LaLi$_{2}$NaP$_{2}$ (11$\bar{2}$0) (P$\bar{3}$m1, #164), 4.3 Å thick film
functional: DFT (r2SCAN)
valence band maximum below the vacuum level: 3.79 eV

Ti2Nb2CN3 (P4mm)
functional: DFT (r2SCAN)
a: 3.084 Å
c: 8.661 Å

CoPTe (010) (P2$_{1}$/c, #14), 11.5 Å thick film
functional: hybrid DFT (HSE06)
valence band maximum below the vacuum level: 4.79 eV

WTa$_{8}$ (I4/mmm, #139)
functional: mBEEF
electronic DOS in a window of about ±0.2 eV centered on the Fermi energy: 1.215 states/eV per atom

VBi$_{2}$SbO$_{8}$ (I$\bar{4}$, #82)
functional: DFT (r2SCAN)
hole effective mass (harmonic mean over directions): 1.264 m0
modulus of rigidity (Hill average): 33.47 GPa
aggregate Young's modulus Y (VRH): 92.75 GPa
ν$_{VRH}$: 0.386
polycrystalline longitudinal sound velocity: 4.886 km/s
S-wave velocity of the polycrystalline material: 2.109 km/s

KRbI$_{2}$O$_{6}$ (Pm, #6), neutral O vacancy defect (Vac$_\text{O}$) (3-fold site), 30-atom host supercell, chemical potentials taken from the elemental phases
functional: SCAN+rVV10
remark: doubtful: it includes the strain energy of another functional's geometry
formation enthalpy: 1.86 eV

TiYO$_{3}$ (R3c, #161)
functional: DFT (PBEsol)
K$_{0}$: 165 GPa
measured: TiYO3 (GdFeO3-type perovskite, Pnma): bulk modulus = 163 GPa (isothermal, from high-pressure compression)

La2CuZnSi2 (P-6m2), (11-20) surface, 8.3 Å film
functional: AM05
remark: doubtful: it includes the strain energy of another functional's geometry
surface energy σ: 1.48 J/m^2

HfAu (Pmma)
functional: DFT (PBEsol)
volume per atom: 18.7 Å³ per atom

Ca2NiC2 (P-3m1), (010) surface, 8.9 Å film
functional: vdW-DF-C09
electronic DOS in a window of about ±0.2 eV centered on the Fermi energy: 0.491 states/eV per atom

W$_{2}$TaS$_{5}$Se (Cm, #8)
functional: rVV10
E$_{form}$: -0.91 eV atom⁻¹

CaCs$_{2}$Cl$_{2}$I$_{2}$ (I4/mmm, #139)
functional: GAM
mean clamped-ion dielectric constant: 2.899
n$_{∞}$ (orientational average): 1.702
birefringence Δn (n$_{e}$ − n$_{o}$): 0.023

NiRhRu$_{4}$ (11$\bar{2}$0) (P3m1, #156), 5.3 Å thick film
functional: DFT (r2SCAN)
remark: doubtful
average nearest-neighbor distance ⟨d$_{NN}$⟩: 2.515 Å
slab thickness d between the centres of the outermost atoms: 3.951 Å
min. internuclear distance: 2.404 Å

Cu$_{2}$FeSnS$_{4}$ (CFTS) (P$\bar{4}$2m, #111)
functional: hybrid DFT (HSE06)
magnetic moment: 0.50 μB per atom

GaInS$_{2}$ (C2/c, #15)
functional: DFT (PBEsol)
volume per atom: 23.3 Å³ per atom

Zr$_{2}$HfN (11$\bar{2}$0) (R$\bar{3}$m, #166), 8.0 Å thick film
functional: DFT (r2SCAN)
electronic DOS in a window of about ±0.2 eV centered on the Fermi energy: 0.985 states/eV per atom

NiIr$_{2}$Fe (I$\bar{4}$m2, #119)
functional: DFT (r2SCAN)
electronic DOS in a window of about ±0.2 eV centered on the Fermi energy: 0.844 states/eV per atom
mean Fermi velocity ⟨v$_{F}$⟩: 2.802 10⁵ m/s
spin polarisation near the Fermi level: -4.01 %
largest single-site spin moment (m$_{max}$): 3.040 μ_B

Ga$_{3}$In$_{5}$P$_{3}$As$_{5}$ (Pmm2, #25), neutral As-on-In antisite (As$_\text{In}$) (next to 2 As and 2 P), 32-atom host supercell, chemical potentials taken from the elemental phases
functional: rVV10
remark: doubtful: it includes the strain energy of another functional's geometry
formation enthalpy: 1.49 eV

Ag$_{2}$La$_{5}$Sb (I4/mcm, #140), Li substitutional on Ag (Li$_\text{Ag}$), 1 out of 8
functional: DFT (r2SCAN)
energy of substitution: 0.80 eV

AlGaMn$_{4}$ (100) (Cmmm, #65), 3.9 Å thick film
functional: DFT (r2SCAN)
electronic DOS in a window of about ±0.2 eV centered on the Fermi energy: 0.491 states/eV per atom
spin polarisation near the Fermi level: -21.20 %
largest single-site spin moment (m$_{max}$): 3.640 μ_B

MoW$_{2}$SiC$_{4}$ (P3m1, #156), N substitutional on C (N$_\text{C}$) (next to 3 Mo and 1 W), 1 out of 16
functional: r²SCAN+SOC
electronic DOS in a window of about ±0.4 eV centered on the Fermi energy: 0.446 states/eV per atom

AuBaGe (11$\bar{2}$0) (P$\bar{6}$m2, #187), 11.1 Å thick film
functional: DFT (r2SCAN)
surface energy σ: 0.74 J/m^2

YBr$_{3}$ (yttrium bromide), neutral Y vacancy defect (Vac$_\text{Y}$) in a sheet, supercell size: 32 atoms, chemical potential limit: Br-rich
functional: DFT-LDA
remark: doubtful: it includes the strain energy of another functional's geometry
formation enthalpy: 1.36 eV

VNbTa$_{2}$N$_{4}$ (P$\bar{6}$m2, #187), Mo substitutional on vanadium (Mo$_\text{V}$), 1 out of 4
functional: DFT (r2SCAN)
energy of substitution: 1.38 eV

CaBaAs$_{2}$ (P$\bar{6}$m2, #187)
functional: GW (G0W0@HSE06)
calculated electronic band gap: 0.86 eV

HfZrCu3 (Cmcm)
functional: DFT (r2SCAN)
E$_{form}$: -0.13 eV atom⁻¹

Zn$_{2}$Mg$_{2}$S$_{3}$Se (R3m, #160), Li substitutional on Zn (Li$_\text{Zn}$) (next to 4 S), 1 out of 8
functional: HISS
remark: doubtful: the run may have ended in a false, metastable or unconverged electronic or spin state
calculated largest E$_{g}$ near the Fermi energy: 3.729 eV
total spin magnetic moment of the cell: 0.000 μ_B
largest single-site spin moment (m$_{max}$): 0.085 μ_B

SnZnCuNaS$_{4}$ (I$\bar{4}$, #82)
functional: DFT (PBEsol)
volume per atom: 21.7 Å³ per atom

W$_{2}$Ti$_{2}$N$_{3}$ (I4/mmm, #139), neutral W vacancy defect (Vac$_\text{W}$), 35-atom host supercell, chemical potentials taken from the elemental phases
functional: DFT (r2SCAN)
formation enthalpy: 0.61 eV

Se$_{2}$Cl (C2/m, #12), Sb substitutional on Se (Sb$_\text{Se}$) (3-fold site), 1 out of 24
functional: r²SCAN+D3(BJ)
a: 12.95 Å
unit-cell parameter b: 3.604 Å
c: 7.559 Å
⟨d$_{NN}$⟩ (dopant site, 3-fold coordination): 2.619 Å
per-atom volume change ΔV/V$_{0}$: 1.591 %

PbSnAl$_{2}$Ti$_{12}$ (P3m1, #156)
functional: hybrid DFT (HSE06)
calculated electronic band gap: 0.00 eV

Sn$_{3}$GeTe$_{4}$ (Amm2, #38)
functional: hybrid DFT (HSE06)
electronic DOS in a window of about ±0.4 eV centered on the Fermi energy: 0.185 states/eV per atom